{"compound": "amorphous InGaZnO4", "system": "Ga atom (bonded to 5 O at 1.87 to 2.34 Å), defect-free, quenched sample 5", "method": "LAK on r²SCAN geometries", "remark": "such values missed their lab check; a learned potential made the glass", "C_Q(⁷¹Ga) [MHz]": 23.6}